Computed values

1. clean W(110), reaction Ti(NMe2)4 → Ti(NMe2)3* + NMe2* (Ti(NMe2)4 = tetrakis(dimethylamido)titanium), supercell area 1.13 nm², p<sub>gas</sub> = 10 Pa: transition-state theory on rev-vdW-DF2//r2SCAN+rVV10 (remark: this method missed its lab check on sticking probabilities; the product can fall back, so it assumes a further step that takes 1 s; with estimated vibrations) lg(r<sub>net</sub> / s⁻¹) per site, competing pathways excluded, T = 150 °C -2.7, lg(r<sub>net</sub> / s⁻¹) per site, competing pathways excluded, T = 250 °C -2.2, lg(r<sub>net</sub> / s⁻¹) per site, competing pathways excluded, T = 350 °C -1.9, lg(r<sub>net</sub> / s⁻¹) per site, competing pathways excluded, T = 450 °C -1.6
2. a-Al<sub>2</sub>O<sub>3</sub> with a surface OH coverage of 7.2 per nm², reaction O-[C3H9Si]* + GaMe3 → O-GaMe2* + [C3H9Si]Me (GaMe3 = trimethylgallium) at a full inhibitor layer of (dimethylamino)trimethylsilane (bound by SiMe3(NMe2) + H* → SiC3H9* + C2H7N; 2.7 per nm²), less one molecule per cell,, supercell area 1.11 nm², p<sub>gas</sub> = 10 Pa: transition-state theory on optB88-vdW//r2SCAN+rVV10 (remark: not checked against measurements; an unconfirmed saddle; one patch of a glass that a learned potential made; the slab has a lower form; with estimated vibrations) lg(r<sub>net</sub> / s⁻¹) per site, competing pathways excluded, T = 150 °C -14.6, lg(r<sub>net</sub> / s⁻¹) per site, competing pathways excluded, T = 250 °C -12.0, lg(r<sub>net</sub> / s⁻¹) per site, competing pathways excluded, T = 350 °C -10.5
3. a-SiO<sub>2</sub> with a surface OH coverage of 4.1 per nm², reaction [C2H5O]* + MoCl5 → Cl* + [C2H5O]MoCl4 at a full inhibitor layer of ethanol (bound by EtOH + OH* → C2H5O* + H2O; 3.4 per nm²), supercell area 1.45 nm², p<sub>gas</sub> = 10 Pa: transition-state theory on optB88-vdW//r2SCAN+rVV10 (remark: not checked against measurements; one patch of a glass that a learned potential made; the slab has a lower form; with estimated vibrations) lg(r<sub>net</sub> / s⁻¹) per site, competing pathways excluded, T = 250 °C -4.5, lg(r<sub>net</sub> / s⁻¹) per site, competing pathways excluded, T = 400 °C -3.9, lg(r<sub>net</sub> / s⁻¹) per site, competing pathways excluded, T = 550 °C -3.4
4. a-HfO<sub>2</sub> with a surface OH coverage of 6.7 per nm², reaction [C11H19O2]* + HfCp(NMe2)3 → NMe2* + [C11H19O2]Hf(C5H5)(NMe2)2* (HfCp(NMe2)3 = (cyclopentadienyl)tris(dimethylamido)hafnium) at a full inhibitor layer of 2,2,6,6-tetramethyl-3,5-heptanedione (enol) (bound by Hthd + OH* → C11H19O2* + H2O; 1.7 per nm²), supercell area 1.19 nm², p<sub>gas</sub> = 10 Pa: transition-state theory on r2SCAN+rVV10 (remark: not checked against measurements; from a constrained structure, not a true saddle; one patch of a glass that a learned potential made; the final products' energy is unknown; with estimated vibrations) lg(r<sub>net</sub> / s⁻¹) per site, competing pathways excluded, T = 150 °C -52.5, lg(r<sub>net</sub> / s⁻¹) per site, competing pathways excluded, T = 250 °C -43.9, lg(r<sub>net</sub> / s⁻¹) per site, competing pathways excluded, T = 350 °C -38.0
5. TiN (100), bare, reaction [C4H9S]* + Zr(NMe2)4 → NMe2* + [C4H9S]Zr(NMe2)3 (Zr(NMe2)4 = tetrakis(dimethylamido)zirconium) at a full inhibitor layer of butanethiol (bound by BuSH → C4H9S* + ½ H2; 5.6 per nm²), supercell area 1.78 nm², p<sub>gas</sub> = 10 Pa: transition-state theory on rev-vdW-DF2//r2SCAN+rVV10 (remark: not checked against measurements; from a constrained structure, not a true saddle; the final products' energy is unknown; the reference layer relaxed to a lower form; with estimated vibrations) lg(r<sub>net</sub> / s⁻¹) per site, competing pathways excluded, T = 150 °C -81.8, lg(r<sub>net</sub> / s⁻¹) per site, competing pathways excluded, T = 250 °C -67.7, lg(r<sub>net</sub> / s⁻¹) per site, competing pathways excluded, T = 350 °C -58.0
6. a-TiO<sub>2</sub> with a surface OH coverage of 4.1 per nm², reaction O-H* + Ru(tmm)(CO)3 → O-Ru(CO)3(tmm·H)* (Ru(tmm)(CO)3 = tricarbonyl(trimethylenemethane)ruthenium) at a full inhibitor layer of (dimethylamino)trimethylsilane (bound by SiMe3(NMe2) + H* → SiC3H9* + C2H7N; 3.4 per nm²), less one molecule per cell,, supercell area 1.46 nm², p<sub>gas</sub> = 10 Pa: transition-state theory on ωB97M-V//r2SCAN+rVV10 (remark: not checked against measurements; one patch of a glass that a learned potential made; the product can fall back, so it assumes a further step that takes 1 s; with estimated vibrations) lg(r<sub>net</sub> / s⁻¹) per site, competing pathways excluded, T = 150 °C -5.4, lg(r<sub>net</sub> / s⁻¹) per site, competing pathways excluded, T = 250 °C -5.9, lg(r<sub>net</sub> / s⁻¹) per site, competing pathways excluded, T = 350 °C -7.1
7. β-Si<sub>3</sub>N<sub>4</sub>(0001) surface terminated with 6.0 OH nm⁻² and 6.0 NH nm⁻², reaction O-[C3H9Si]* + HfCl4 → O-HfCl3* + [C3H9Si]Cl at a full inhibitor layer of (dimethylamino)trimethylsilane (bound by SiMe3(NMe2) + H* → SiC3H9* + C2H7N; 2.0 per nm²), less one molecule per cell,, supercell area 1.50 nm², p<sub>gas</sub> = 10 Pa: transition-state theory on ωB97M-V//r2SCAN+rVV10 (remark: not checked against measurements; the slab has a lower form; with estimated vibrations) lg(r<sub>net</sub> / s⁻¹) per site, competing pathways excluded, T = 150 °C -25.6, lg(r<sub>net</sub> / s⁻¹) per site, competing pathways excluded, T = 250 °C -18.2, lg(r<sub>net</sub> / s⁻¹) per site, competing pathways excluded, T = 350 °C -13.2
8. clean Mo(110), reaction MoO2Cl2 → MoO2Cl* + Cl* at a full inhibitor layer of 1,2,4-triazole (bound by triazole → C2H3N3*; 2.6 per nm²), less one molecule per cell,, supercell area 1.54 nm², p<sub>gas</sub> = 10 Pa: transition-state theory on optB88-vdW//r2SCAN+rVV10 (remark: not checked against measurements; an upper limit; with estimated vibrations) lg(r<sub>net</sub> / s⁻¹) per site, competing pathways excluded, T = 250 °C 4.2, lg(r<sub>net</sub> / s⁻¹) per site, competing pathways excluded, T = 400 °C 4.2, lg(r<sub>net</sub> / s⁻¹) per site, competing pathways excluded, T = 550 °C 4.1
9. clean Ru(0001), reaction MoO2Cl2 → MoO2Cl* + Cl* at a full inhibitor layer of ethanol (bound by EtOH → C2H5O* + ½ H2; 5.7 per nm²), supercell area 1.57 nm², p<sub>gas</sub> = 10 Pa: transition-state theory on rev-vdW-DF2//r2SCAN+rVV10 (remark: not checked against measurements; from a constrained structure, not a true saddle; the adsorbed precursor is ionized, so this holds only at about one per cell; the inhibitors move aside, over an unknown barrier; the top may be a constrained point on the way into the layer; with estimated vibrations) lg(r<sub>net</sub> / s⁻¹) per site, competing pathways excluded, T = 250 °C -3.5, lg(r<sub>net</sub> / s⁻¹) per site, competing pathways excluded, T = 400 °C -2.9, lg(r<sub>net</sub> / s⁻¹) per site, competing pathways excluded, T = 550 °C -4.3
10. (110)-oriented silicon terminated with one hydrogen per topmost surface atom, reaction Si-H* + Si2H6 → Si-SiH2(SiH3)* + H2, supercell area 1.25 nm², p<sub>gas</sub> = 10 Pa: transition-state theory on HSE06-D3(BJ)//r2SCAN+rVV10 (remark: r2SCAN+rVV10 missed its lab check on sticking probabilities; with estimated vibrations) lg(r<sub>net</sub> / s⁻¹) per site, competing pathways excluded, T = 150 °C -24.7, lg(r<sub>net</sub> / s⁻¹) per site, competing pathways excluded, T = 250 °C -19.7, lg(r<sub>net</sub> / s⁻¹) per site, competing pathways excluded, T = 350 °C -16.3, lg(r<sub>net</sub> / s⁻¹) per site, competing pathways excluded, T = 450 °C -13.8